DFT results

At the HSE06+SOC level, free carriers (electrons) in trigonal ordered Mg0.5Zn0.5Te [P3m1, no. 156] shows a Seebeck coefficient at room temperature and a carrier concentration of 1e+18 cm⁻³ of -253 μV/K, a Seebeck coefficient at room temperature and a carrier concentration of 1e+19 cm⁻³ of -94 μV/K and a Seebeck coefficient at room temperature and a carrier concentration of 1e+20 cm⁻³ of -26 μV/K. According to HSE06+SOC, holes in NaAlSiO4 [P213] (remark: The holes are so heavy that they may hop rather than move in bands, which the calculation assumes) has a Seebeck coefficient at room temperature and a carrier concentration of 1e+18 cm⁻³ of 827 μV/K, a Seebeck coefficient at room temperature and a carrier concentration of 1e+19 cm⁻³ of 628 μV/K, a Seebeck coefficient at room temperature and a carrier concentration of 1e+20 cm⁻³ of 430 μV/K and a Seebeck coefficient at room temperature and a carrier concentration of 1e+21 cm⁻³ of 234 μV/K. According to r2SCAN+SOC, electrons in TeSeO [P21/m] has a Seebeck coefficient at room temperature and a carrier concentration of 1e+18 cm⁻³ of -449 μV/K, a Seebeck coefficient at room temperature and a carrier concentration of 1e+19 cm⁻³ of -257 μV/K, a Seebeck coefficient at room temperature and a carrier concentration of 1e+20 cm⁻³ of -108 μV/K and a Seebeck coefficient at room temperature and a carrier concentration of 1e+21 cm⁻³ of -45 μV/K. According to HSE06+SOC, free carriers (electrons) in rhombohedral MgCaP2Se6 [R3, no. 146] has a Seebeck coefficient at room temperature and a carrier concentration of 1e+18 cm⁻³ of -590 μV/K, a Seebeck coefficient at room temperature and a carrier concentration of 1e+19 cm⁻³ of -392 μV/K, a Seebeck coefficient at room temperature and a carrier concentration of 1e+20 cm⁻³ of -198 μV/K and a Seebeck coefficient at room temperature and a carrier concentration of 1e+21 cm⁻³ of -39 μV/K.